DFT results

AuLa3Si3 [Imm2] by r2SCAN meta-GGA => elastic constant C44 37.8 GPa, elastic constant C55 36.5 GPa, elastic constant C66 58.2 GPa
IrP3Si3 [P1] by r2SCAN meta-GGA => elastic constant C44 125 GPa, elastic constant C55 130 GPa, elastic constant C66 136 GPa, elastic constant C14 12.6 GPa, elastic constant C15 -10.6 GPa, elastic constant C16 13.1 GPa